Computed values

transition-state theory on r2SCAN+rVV10 (no better than guessing on published processes) run on wurtzite CoO(0001) with 5.7 bridging OH per nm² (a model of cobalt's native oxide) versus amorphous SiO2 with 4.1 OH per nm², initial uptake of tricarbonyl(trimethylenemethane)ruthenium after the inhibitor acetic acid (100 Pa; a layer with a one-molecule gap in each cell wherever it stays), precursor at 10 Pa (remark: this method missed its lab check on sticking probabilities; first steps on ideal surfaces, not a film's selectivity; one patch of a glass that a learned potential made; the limits are for a further step that takes 1 s or no time; the reference surface relaxed to a lower form; the slab has a lower form; this approach missed its lab check on selectivity; uptake on oxidised Co may be too high) finished: lower bound on log₁₀(r_Co,ox/r_SiO2) for oxidized Co at 250 °C = -0.9, upper limit of the common logarithm of the ratio of the uptake rate on oxidized cobalt to that on SiO2 at 250 °C = 1.4